Computed values

At the r2SCAN meta-GGA level, the CuCrSnS₄(001) surface in Imma, #74 (terminated by 2 S, with 2 Sn beneath, from the bulk band edges) shows a valence band maximum below the vacuum level of 5.50 eV. According to r2SCAN meta-GGA, the Mg₂PdGa₂(001) surface in C2/m, #12 (MgGa-terminated, with MgPd beneath) has an outward relaxation of surface Mg atoms relative to the slab center of -0.14 Å and an outward relaxation of surface Ga atoms relative to the slab center of -0.07 Å. According to HSE06 hybrid DFT, a sulfur vacancy (VS) in Bi₂Ge₂S₅ in P3̄m1, #164 (on the 1a site, fractional coordinates 0, 0, 0) (remark: further charges may be stable; By its imaginary polar vibration the perfect crystal would distort at 0 K, and these numbers are for the undistorted form) has a double donor level (2+/+) above Ev of 0.98 eV, a double donor level (2+/+) below Ec of 0.00 eV, a donor level (+/0) above Ev of 0.98 eV and a donor level (+/0) below Ec of 0.00 eV. According to r2SCAN meta-GGA, the (010) surface of K2Nd(NO3)5·2H2O in Fdd2 (ending in H (out of KOH) over H, O, KO (out of KOH), N, 2 O, O, O, O, O, N, NdNO, N, O, O, O, O, 2 O, N, KOH, H, O, O, H, KOH and N, from the bulk band edges) (remark: 4f levels left out) has a CBM depth below vacuum of 2.03 eV. According to HSE06 hybrid DFT, the (010) surface of kyanite (Al2SiO5) in P-1 (ending in Al2O4 over AlSi2O4, from the bulk band edges) has a CBM depth below vacuum of 0.59 eV. According to r2SCAN meta-GGA, the Y₃Mg₃IrPd₂(112̄0) surface in P6̄2m, #189 (terminated by half a layer of Mg, with 2 Mg beneath and, on the other side, terminated by half a layer of Mg, with 2 Y beneath) has a surface energy averaged over both terminations of 1.14 J m⁻² and an isotropic part of the mean tensile surface stress of 1.5 N/m. At the r2SCAN with HSE06 band edges level, a sulfur atom occupying a fluorine lattice site (SF) in Sr₅CaAl₂O₈F₂ in Fmm2, #42 shows a PL band width W(300 K) for electron capture by the 0 state of 0.69 eV. At the r2SCAN+rVV10 with HSE06 band edges level, S vacancy in Bi2Se2S in Pnma shows an emission FWHM at 300 K for hole capture in charge state 0 of 0.36 eV. At the r2SCAN+rVV10 level, the Ge₃As₂Se₆(011̄8) surface in R3̄m, #166 (terminated by half a layer of Ge, with Se, Ge, Se and As beneath) shows a surface energy per unit area of 0.31 J m⁻². According to r2SCAN meta-GGA, the Gd₂AlGe₂(100) surface in C2/c, #15 (Gd-terminated, with Ge beneath) has an outward relaxation of surface Gd atoms relative to the slab center of -0.03 Å. At the HSE06 hybrid DFT level, the yttrium-oxygen pair (YAl–ON) in aluminum nitride shows a spin magnetic moment in the +1 charge state of 0 Bohr magnetons and a spin magnetic moment in the -1 charge state of 0 Bohr magnetons. At the r2SCAN meta-GGA level, Si₃C in P4̄m2, #115 shows a cell volume per atom of 14.7 Å^3/atom. According to r2SCAN meta-GGA, the Ba₆Ga₂O(001) surface in P2₁/c, #14 (terminated by half a layer of O, with 2 Ba beneath) has a vacuum work function of 2.19 eV. According to r2SCAN+rVV10 with HSE06 band edges, a lanthanum atom occupying a mercury lattice site (LaHg) in HgCdSeS in R3m, #160 (at the defect's most favorable μ limit) has a formation energy at the VBM for charge state +1 of 0.93 eV and a formation energy at the VBM for charge state 0 of 1.62 eV. At the r2SCAN+rVV10 with HSE06 band edges level, Tm on K's site in K3NbSe4 in Pnma (site 8d at 0.06 0.55 0.29) (remark: further charges may be stable; 4f levels left out) shows a double donor level (2+/+) above Ev of 1.10 eV, a double donor level (2+/+) below Ec of 1.56 eV, a donor level (+/0) above Ev of 2.08 eV and a donor level (+/0) below Ec of 0.57 eV. At the r2SCAN+rVV10 with HSE06 band edges level, an aluminum atom occupying a silicon lattice site (AlSi) in SiSeS in Cmmm, #65 (remark: further charges may be stable) shows an acceptor level (0/−) above Ev of 1.09 eV and an acceptor level (0/−) below Ec of 1.95 eV.